* pristine Mo(110), F atom (bonded to W) of intact adsorbed WF6, surface coverage 0.89 nm⁻²: PBEsol ΔSCF on r²SCAN+rVV10 geometries (remark: not checked against measurements; partly dissociated, with a bond stretched by over 18%; at best metastable, as a reacted form is lower) F 1s binding energy shift relative to F bonded to W in gas-phase WF6 (work function of the adsorbate-free surface added) -5.02 eV
* bixbyite In2O3 (space group Ia-3), gallium incorporated on the indium sublattice, charge 0, on the In site with 6 O at 2.18 Å, atom: In with 6 O at 2.18 to 2.20 Å, 5.1 Å from the defect: r2SCAN meta-GGA net Bader charge on In in the ground state 1.94 e, Bader charge difference Δq of In (defective minus pristine crystal) 0.00 e
* M-phase (P21/c) ZrO2 (001) film with 5 layers of metal ions and vacuum on both sides, clean surface: LDA on r²SCAN+rVV10 geometries (remark: not checked against measurements) E_surf (mean of both faces) 1.83 J m-2, total energy relative to the bulk m-phase (P21/c) 614.0 meV per cation, magnitude of the vacuum-level offset between the two faces 0.02 eV
* splitting of adsorbed Si3H8 into adsorbed SiH3SiH2SiH2 and one hydrogen adatom on the silicon-terminated (10-11) plane of hexagonal MoSi2: rev-vdW-DF2 (remark: this method missed its lab check; the saddle has no imaginary mode on a rigid slab; the saddle is mainly another motion than the bond's breaking) activation energy from the adsorbed reactant 0.30 eV, transition-state level on the energy profile, with the gas-phase reactant as zero -0.22 eV
* gas-phase reaction WF4Cl2 → WF3Cl2 + F: a collision-limit estimate on r²SCAN-D4//PBE0-D3(BJ) (remark: not checked against measurements) log10 of the upper limit to the high-pressure-limit rate constant (s⁻¹) at 200 °C -32.1, log10 of the upper limit to the high-pressure-limit rate constant (s⁻¹) at 300 °C -23.3, log10 of the upper limit to the high-pressure-limit rate constant (s⁻¹) at 400 °C -17.1
* bare W(110) surface, tricarbonyl(trimethylenemethane)ruthenium adsorbed on a full inhibitor layer of butylphosphonic acid (bound by BuPO3H2 → PC4H10O3* + ½ H2; 5.4 per nm²), less one molecule per cell,, 1.48 nm² supercell: r²SCAN+rVV10 (remark: not checked against measurements; the reference layer relaxed to a lower form) adsorption energy for molecular (undissociated) adsorption, negative if favourable -0.48 eV
* interstitial molecular O2 in amorphous In-Ga-Zn-O with In:Ga:Zn of 2:1:2, located by a void, where at net charge 0 it sits as triplet molecular O2, one O free of metal bonds and the other forming a 2.32 Å Zn–O bond, electron chemical potential at the CBM, gaseous O2 as reference state: HSE06 hybrid DFT (remark: a learned potential made the glass; not checked against measurements, and a related check on crystals missed; without dispersion; one site in one model; includes a lasting rearrangement of the glass) E_f (q = -1) 0.74 eV
* CHCHO/Co(0001) adsorption system: rev-vdW-DF2 Bader charge on the adsorbate (net) -0.91 e, Δφ on adsorption at 0.85 nm² per adsorbate -0.38 eV, harmonic ν_max of the adsorbate 3009 cm⁻¹
* graphite(0001) slab, one impact of a neutral 36 eV Ar atom, incident along the normal, aimed at a point 0.1 Å from the middle of the widest gap between the top atoms, on a line that passes 1.32 Å from C at the top and 1.36 Å from C at the top, slab at 0 K: r²SCAN molecular dynamics (remark: not checked against measurements; one trajectory, not a mean) number of substrate bonds left broken 0.00
* gas-phase reaction cyclo[C(CH3)(SiH3)CHCHCHCH] → cyclo[CH(CH3)CHCHCHCH] + SiH2: r²SCAN-D4//PBE0-D3(BJ) (remark: not checked against measurements) Δ_rH(298 K) 263.8 kJ mol⁻¹
* non-crystalline Ta2O5 with 4.7 surface OH groups per square nanometer, MoO2Cl2 adsorbed on a full inhibitor layer of (dimethylamino)trimethylsilane (bound by SiMe3(NMe2) + H* → SiC3H9* + C2H7N; 3.9 per nm²), 10 Pa gas pressure, 1.27 nm² cell: transition-state theory on ωB97M-V//r²SCAN+rVV10 (remark: not checked against measurements; one patch of a glass that a learned potential made; the slab has a lower form; with estimated vibrations) log10(θ) at adsorption-desorption equilibrium for the intact molecule, 400 °C, reactions ignored -10.0
* TiCl4 adsorbed on fluorinated anatase TiO2(001), with 4.7 terminal F per nm², molecular adsorption, coverage 0.78 nm⁻²: r²SCAN+rVV10 (remark: not checked against measurements; the real surface's reconstruction is left out) adsorption energy, defined as E(adsorbate/surface) − E(surface) − E(free adsorbate) -1.37 eV
* formation of [TaO(C2H4NO2)(OH)2(H2O)] from [TaO(OH)3(H2O)2] and C2H5NO2 in aqueous solution with release of 2 H2O, ligand, in any protonation state: glycinate: ωB97M-V/SMD//B3LYP-D4 with 12 explicit outer waters (remark: not checked against measurements, and ωB97M-V/SMD's mean absolute error on binding constants is 1.8 log units) log K value for the reaction at 25 °C 3.0, standard free energy of reaction (ΔG°_r, 25 °C) -17.3 kJ mol⁻¹
* diamond cubic Si (space group Fd-3m), Au on Si's site, charge 0, spin 1/2, about C1 symmetry, nucleus: Si with 4 Si at 2.35 to 2.36 Å, 3.81 Å from the atom with the most spin: PBEsol on HSE06 geometries (remark: not the lowest state that a search found; the ground state is unsure; the isotropic part lacks core polarization) ²⁹Si isotropic hyperfine coupling constant -20.3 MHz, anisotropic ²⁹Si hyperfine constant b (A∥ = a + 2b) -4.27 MHz
* gaseous MoBr4, name: molybdenum tetrabromide: ωB97M-V//ωB97X-D3(BJ) Mo 4d contribution to the orbital from which the electron is removed in vertical ionisation 58 %, Br 4p contribution to the orbital from which the electron is removed in vertical ionisation 40 %, √⟨r²⟩ of the orbital emptied upon vertical ionization 1.9 angstrom
* non-crystalline SiO2 with 4.1 surface OH groups per square nanometer, reaction O-H* + GeH4 → O-GeH3* + H2, 1.45 nm² supercell: rev-vdW-DF2//r²SCAN+rVV10 (remark: r2SCAN+rVV10 missed its lab check on barriers; one patch of a glass that a learned potential made; the adsorbed and transition states count from slightly different forms of the surface; the slab has a lower form) activation energy from the adsorbed state 1.58 eV
* vacant Si site on the Hf/Si-terminated (101) facet of Hf2Si (structure type CuAl2), without reconstruction, thermodynamically most stable termination: RPBE (remark: not checked against measurements; this ideal face wouldn't be stable in equilibrium) E_f,eff (300 °C, stoichiometric bulk reference) 1.44 eV
* gaseous c-C4H7F, name: fluorocyclobutane: r²SCAN-D4//ωB97X-D3(BJ) adiabatic ionization potential 9.57 eV
* Hf2Zn (space group I4/mmm): rev-vdW-DF2 closest Hf–Hf separation 3.067 angstrom, closest Hf-Zn contact 2.896 angstrom, closest Zn–Zn separation 3.220 angstrom
* amorphous In-Ga-Zn oxide (In:Ga:Zn = 1:1:4), O atom (bonded to 4 Zn; 2.93 Å from the defect) at an O vacancy holding one H (charge -1; as H on metal; the missing O was bonded to 1 In and 2 Zn; nearest metals Zn at 1.9 Å, Zn at 1.9 Å, In at 2.5 Å, Zn at 3.0 Å and Ga at 3.1 Å): r2SCAN meta-GGA (remark: not checked against measurements; a learned potential made the glass; metals trap two of the electrons, and in HSE06 such forms are almost never as stable as charge +1; includes a lasting rearrangement of the glass; without the cell's charged background, about 0.2 eV higher per unit of positive charge; with the core hole its sign may differ) O 1s BE shift (initial state only) vs. mean O BE of the defect-free film -0.27 eV, initial-state O 1s core-level binding energy shift relative to the same atom in the defect-free structure -0.18 eV
* amorphous InGaZnO4 of low density (5.53 g/cm³), O atom (bonded to 1 Ga and 3 Zn; 2.78 Å from the defect) at an O vacancy (charge 0; the missing O was bonded to 2 In and 1 Ga; nearest metals In at 1.5 Å, Ga at 1.7 Å, In at 2.5 Å, Zn at 3.2 Å and In at 3.5 Å): HSE06 on r²SCAN geometries (remark: such values missed their lab check; a learned potential made the glass) C_Q(¹⁷O) -2.33 MHz
* solid phase of VOF3, layered crystal, P21/c, 4 formula units in the primitive cell: rev-vdW-DF2 (remark: this method missed its lab check on differences between like compounds; melting and decomposition are ignored; the volume may be wrong, to judge by measurements; this functional's sublimation energies depend on the pseudopotentials) base-10 logarithm of the vapor pressure in Pa at -150 °C -2.2, base-10 logarithm of the vapor pressure in Pa at -100 °C 2.8, base-10 logarithm of the vapor pressure in Pa at -50 °C 5.6, base-10 logarithm of the vapor pressure in Pa at 25 °C 7.9, sublimation temperature T_sub at a vapour pressure of 1 mmHg 164 K
* isolated slab with 6 metal-atom layers built from bulk ferroelectric Pca21 HfO2 in the (111) orientation, bulk polarization along c, 1×2 supercell, OH⁻ on the positive termination and H⁺ on the negative one, each at a coverage of 2 per 90 Å² cell: PBEsol on r²SCAN+rVV10 geometries (remark: not checked against measurements) E_surf (mean of both faces, relative to the crystal and free H2O at 0 K) 0.99 J m-2, energy with respect to the bulk monoclinic (P21/c) phase and isolated H2O at 0 K 292.5 meV per cation, bulk energy of the parent phase with respect to monoclinic P21/c bulk 60.0 meV per cation, ΔE_rxn per pair of charges added to the faces (clean-slab reference, H2O consumed, exothermic if negative) -2.598 eV
* the gas-phase dissociative electron attachment e⁻ + Al(NEt2) → Al⁻ + NEt2: r²SCAN-D4//ωB97X-D3(BJ) (remark: not checked against measurements) E_th (thermochemical, 0 K) 2.89 eV